With r²SCAN with semicore states, we obtain for a Ga atom (bonded to 4 O at 1.83 to 1.87 Å) in a-InGaZnO$_4$ (cooling rate 270 K/ps) (defect-free, quenched sample 7) (remark: such values missed their lab check; a learned potential made the glass) a quadrupole coupling C_Q of ⁷¹Ga of -10.0 MHz.